First-principles data

| formula | system | method | remark | relative stability of the Cu_Rh–V_Rh pair (energy above the most stable Cu state there) [eV] |
|---|---|---|---|---|
| Cu diffusion along the coincidence interface of Rh(111) with Ti-terminated TiN(111) | matched at 16:13 surface cells, rotated by 13.9°, TiN strained by -0.4% and -0.4% | r2SCAN | this method missed its lab check; an idealized interface; metastable, as the host can rebuild around the defect | 1.40 |